CsMgCrF$_{6}$ in P312, #149 by r2SCAN+U shifted to the HSE06 gap => RI (long-wavelength limit) 1.43, electronic contribution to the dielectric constant 2.03, n(589 nm) 1.43, static electronic birefringence 0.008, birefringence (λ = 589 nm) 0.008, Abbe number (ν$_{d}$) 79